According to hybrid DFT (HSE06), TaW2CrN4 (P1) has a N(E) within ~0.4 eV of EF of 0.203 states/eV per atom and a largest atomic spin magnetic moment of 2.616 Bohr magnetons.